{"compound": "CuZnS2", "space_group": "Pmc21", "system": "-2.25% uniaxial strain along [100], other dimensions held", "method": "DFT (PBE)", "mean distance to the nearest neighbour [Å]": 2.274, "shortest distance from S to its first shell of neighbours [Å]": 2.259, "longest distance from S to its first shell of neighbours [Å]": 2.336}